r2SCAN+rVV10 predicts that B$_{2}$Se$_{3}$ (space group Pnma, orthorhombic) has a density of 3.52 g/cc, an energy relative to competing phases of 116 meV/atom and an energy of cohesion of 4.22 eV atom⁻¹.